Computed values

With harmonic transition-state theory on r²SCAN+rVV10//rev-vdW-DF2, we obtain for the reaction Ti(N(CH3)2)2Cl2* → Ti(N(CH3)2)2Cl* + Cl* on Al-terminated Al3Ti(110) precovered with 2.9 CH3CH(CH2)CH3 per nm² (1.4 nm² of surface per periodic cell) (remark: the same calculation in rev-vdW-DF2 missed its lab check on clean surfaces' barriers; the barrier may be too high, as the path starts above the reactants' lowest state; the layer rearranges into a higher form than its reference, and a lower one may exist; the search may have missed a lower arrangement of the layer; may be too fast, as any rise to the separated fragments isn't counted) a log10 γ (reaction probability per gas-phase collision with the surface, no blocking by the layer, 300 °C) of -3.8. With harmonic transition-state theory on r²SCAN+rVV10//rev-vdW-DF2, we obtain for the decomposition of CH3CH2OH* to CH2CH2OH* + H* over Ru(0001) in the presence of coadsorbed cyclopentadienyl (Cp) at 1.9 nm⁻² (1.59 nm² of surface per periodic cell) (remark: the same calculation in rev-vdW-DF2 missed its lab check on clean surfaces' barriers; any barrier to entering the layer is left out) a log10 γ (reaction probability per gas-phase collision with the surface, no blocking by the layer, 300 °C) of -2.4. With harmonic transition-state theory on rev-vdW-DF2, we obtain for the surface reaction SiH2I2_ad → SiHI2_ad + H_ad on Si-terminated WSi2(112) (tetragonal phase) in the presence of 8.0 coadsorbed Cl per nm² (1.24 nm² of surface per periodic cell) (remark: this method missed its lab check on clean surfaces' barriers; the layer has a lower arrangement that the search missed; the surface itself rearranges; counts from the reactant's rearranged layer; the top may be too high, as its layer is in a higher form than the reactant's; may include a further rebuilding of the surface; no saddle was found on the path) a log10 γ (reaction probability per gas-phase collision with the surface, no blocking by the layer, 300 °C) of -11.2. With harmonic transition-state theory on r²SCAN+rVV10//rev-vdW-DF2, we obtain for the reaction TiI4* → TiI3* + I* on Al-terminated γ-TiAl(110) precovered with 3.7 CH3CH(CH2)CH3 per nm² (1.37 nm² of surface per periodic cell) (remark: the same calculation in rev-vdW-DF2 missed its lab check on clean surfaces' barriers; the surface itself rearranges; the energy of spin polarization is rev-vdW-DF2's; the layer rearranges into a higher form than its reference, and a lower one may exist; may include a further rebuilding of the surface; the slab's lower magnetic state isn't used; may be too fast, as any rise to the separated fragments isn't counted; DFT didn't follow the whole path) a log10 γ (reaction probability per gas-phase collision with the surface, no blocking by the layer, 300 °C) of -9.7. With harmonic transition-state theory on rev-vdW-DF2, we obtain for the reaction Rh(CH2CHCHCH2)(Cp)* → Rh(CH2CHCHCH2)* + (Cp)* on Rh(111) precovered with 12.7 H per nm² (1.57 nm² of surface per periodic cell) (remark: this method missed its lab check on clean surfaces' barriers; may be too fast, as any rise to the separated fragments isn't counted) a log10 γ (reaction probability per gas-phase collision with the surface, no blocking by the layer, 300 °C) of 0.0. With harmonic transition-state theory on r²SCAN+rVV10//rev-vdW-DF2, we obtain for the dissociation step *SiF3N(CH3)2 → *N(CH3)2 + *SiF3 on the (111) facet of NiSi terminated by both Ni and Si (remark: the same calculation in rev-vdW-DF2 missed its lab check on barriers) a log10 of the reactive sticking coefficient at 300 °C of -0.6. Calculations on H2(ads) → 2 H(ads) on Al/Ni-terminated NiAl(110), N(CH3)2 precoverage 4.3 nm⁻² (0.94 nm² of surface per periodic cell) with harmonic transition-state theory on r²SCAN+rVV10//rev-vdW-DF2 (remark: the same calculation in rev-vdW-DF2 missed its lab check on clean surfaces' barriers; the barrier may be far too high, as the path may not begin at the reactant's lowest pose; any barrier to entering the layer is left out) yield a log10 γ (reaction probability per gas-phase collision with the surface, no blocking by the layer, 300 °C) of -1.6. Calculations on the reaction Ir(CH2CHCHCH2)(Cp)* → Ir(cyclo[CCHCHCHCH])(CH2CHCHCH2)* + H* on Ir(111) precovered with 5.6 CO per nm² (1.61 nm² cell) with harmonic transition-state theory on rev-vdW-DF2 (remark: this method missed its lab check on clean surfaces' barriers; the barrier may be too low, as DFT didn't follow the whole path; any barrier to entering the layer is left out; may be too fast, as any rise to the separated fragments isn't counted) yield a log10 γ (reaction probability per gas-phase collision with the surface, no blocking by the layer, 300 °C) of 0.0. With harmonic transition-state theory on rev-vdW-DF2, we obtain for the Cp loss from adsorbed molybdenocene dihydride, MoH2Cp2* → MoH2(Cp)* + (Cp)*, on H-precovered Mo(321) (10.8 H per nm²) (1.67 nm² of surface per periodic cell) (remark: this method missed its lab check on clean surfaces' barriers; may be too fast, as any rise to the separated fragments isn't counted) a log10 γ (reaction probability per gas-phase collision with the surface, no blocking by the layer, 300 °C) of 0.0. With harmonic transition-state theory on rev-vdW-DF2, we obtain for the SiH3Cl* → SiH3* + Cl* step on Si-terminated NiSi2(111) at a PF3 precoverage of 1.7 nm⁻² (1.15 nm² of surface per periodic cell) (remark: this method missed its lab check on clean surfaces' barriers; any barrier to entering the layer is left out; only an estimate, as no saddle converged) a log10 γ (reaction probability per gas-phase collision with the surface, no blocking by the layer, 300 °C) of -4.6. With harmonic transition-state theory on optB88-vdW//rev-vdW-DF2, we obtain for the reaction Ni(CO)4* → Ni(CO)3* + CO* on Ni-terminated δ-Ni2Si(100) (axes b < a < c) precovered with 2.9 N(CH3)2 per nm² (1.05 nm² cell) (remark: the same calculation in rev-vdW-DF2 missed its lab check on clean surfaces' barriers; the layer rearranges into a higher form than its reference, and a lower one may exist; the saddle is mainly another motion than the bond's breaking; may be too fast, as any rise to the separated fragments isn't counted) a log10 γ (reaction probability per gas-phase collision with the surface, no blocking by the layer, 300 °C) of 0.0. With harmonic transition-state theory on r²SCAN+rVV10//rev-vdW-DF2, we obtain for the reaction Sc(MeCp)3* → Sc(cyclo[C(CH2)CHCHCHCH])(MeCp)2* + H* on Sc/Si-terminated ScSi(010) (axes c < a < b) (remark: the same calculation in rev-vdW-DF2 missed its lab check on barriers) a log10 of the reactive sticking coefficient at 300 °C of 0.0. With harmonic transition-state theory on rev-vdW-DF2, we obtain for the surface reaction Si2Cl6(ads) → 2 SiCl3(ads) on Si-terminated C54-TiSi2(111) with 3.7 CH3CH(CH3)O per nm² coadsorbed (1.36 nm² of surface per periodic cell) (remark: this method missed its lab check on clean surfaces' barriers; the barrier may be too high, as the path starts above the reactants' lowest state; the surface itself rearranges; the layer rearranges into a higher form than its reference, and a lower one may exist; only an estimate, as no saddle converged; may be too fast, as any rise to the separated fragments isn't counted) a log10 γ (reaction probability per gas-phase collision with the surface, no blocking by the layer, 300 °C) of -15.8. With harmonic transition-state theory on rev-vdW-DF2, we obtain for the surface reaction SiH2I2_ad → SiHI2_ad + H_ad on Si-terminated Mo3Si(110) in the presence of 7.4 coadsorbed Br per nm² (1.35 nm² of surface per periodic cell) (remark: this method missed its lab check on clean surfaces' barriers; the layer rearranges into a higher form than its reference, and a lower one may exist; any barrier to entering the layer is left out; only an estimate, as no saddle converged) a log10 γ (reaction probability per gas-phase collision with the surface, no blocking by the layer, 300 °C) of -8.5. Calculations on the reaction HCl* → Cl* + H* on Al-terminated RuAl(100) precovered with 5.6 Cl per nm² (1.07 nm² cell) with harmonic transition-state theory on r²SCAN+rVV10//rev-vdW-DF2 (remark: the same calculation in rev-vdW-DF2 missed its lab check on clean surfaces' barriers; the search may have missed a lower arrangement of the layer; any barrier to entering the layer is left out) yield a log10 γ (reaction probability per gas-phase collision with the surface, no blocking by the layer, 300 °C) of 0.0. Calculations on the reaction MoH2Cp2* → MoH2(cyclo[CCHCHCHCH])(Cp)* + H* on Si-terminated tetragonal MoSi2(112) precovered with 7.3 H per nm² (1.65 nm² cell) with harmonic transition-state theory on optB88-vdW//rev-vdW-DF2 (remark: the same calculation in rev-vdW-DF2 missed its lab check on clean surfaces' barriers; may be too fast, as any rise to the separated fragments isn't counted) yield a log10 γ (reaction probability per gas-phase collision with the surface, no blocking by the layer, 300 °C) of -3.4. With harmonic transition-state theory on RPBE//rev-vdW-DF2, we obtain for the decomposition of surface-bound Pt(CH2CHCH2)2 to surface-bound Pt(CH2CHCH2)(CH2CHCH) and H on Si-terminated PtSi(011) (b < a < c) bearing an I precoverage of 5.7 per nm² (1.58 nm² of surface per periodic cell) (remark: only an estimate, as no saddle converged; may be too fast, as any rise to the separated fragments isn't counted) a log10 γ (reaction probability per gas-phase collision with the surface, no blocking by the layer, 300 °C) of -37.4. With harmonic transition-state theory on RPBE//rev-vdW-DF2, we obtain for the reaction AlCl* → Al* + Cl* on Al/Rh-terminated RhAl(110) precovered with 5.9 Cl per nm² (1.01 nm² of surface per periodic cell) (remark: any barrier to entering the layer is left out; only an estimate, as no saddle converged) a log10 γ (reaction probability per gas-phase collision with the surface, no blocking by the layer, 300 °C) of -3.1. Calculations on Co(CO)3(NO)* ⟶ Co(CO)3* + NO* on Co/Si-terminated CoSi(100) with a CO areal density of 3.4 per nm² (1.17 nm² of surface per periodic cell) with harmonic transition-state theory on optB88-vdW//rev-vdW-DF2 (remark: the same calculation in rev-vdW-DF2 missed its lab check on clean surfaces' barriers; the barrier may be too high, as the path starts above the reactants' lowest state; may be too fast, as any rise to the separated fragments isn't counted) yield a log10 γ (reaction probability per gas-phase collision with the surface, no blocking by the layer, 300 °C) of 0.0. With harmonic transition-state theory on r²SCAN+rVV10//rev-vdW-DF2, we obtain for the reaction RuCl2(CO)3* → RuCl2(CO)2* + CO* on Ru/Si-terminated CsCl-type RuSi(110) precovered with 6.2 CH3 per nm² (0.97 nm² of surface per periodic cell) (remark: the same calculation in rev-vdW-DF2 missed its lab check on clean surfaces' barriers; the surface itself rearranges; the layer rearranges into a higher form than its reference, and a lower one may exist; may be too fast, as any rise to the separated fragments isn't counted) a log10 γ (reaction probability per gas-phase collision with the surface, no blocking by the layer, 300 °C) of 0.0. Calculations on the reaction Cu(hfac)(cod)* → Cu(cyclo[CCH2CH2CHCHCH2CH2CH])(hfac)* + H* on Al-terminated θ-CuAl2(001) precovered with 13.7 H per nm² (1.83 nm² cell, cod: 1,5-cyclooctadiene, hfac: hexafluoroacetylacetonate) with harmonic transition-state theory on rev-vdW-DF2 (remark: this method missed its lab check on clean surfaces' barriers; the barrier may be too high, as the path starts above the reactants' lowest state; the surface itself rearranges; the layer rearranges into a higher form than its reference, and a lower one may exist; may include a further rebuilding of the surface; a lower path, on which other bonds change too, may exist; any barrier to entering the layer is left out; may be too fast, as any rise to the separated fragments isn't counted) yield a log10 γ (reaction probability per gas-phase collision with the surface, no blocking by the layer, 300 °C) of -2.9.